Q: What does r2SCAN+rVV10, against HSE06's band edges give for a Cl-on-S substitution in silver titanium tin sulfide Ag12Ti5SnS18 (space group P3)?
A: The donor transition level of the dopant below the conduction-band minimum is 0.46 eV and the depth of the defect's deepest level from the nearer band edge is 0.46 eV.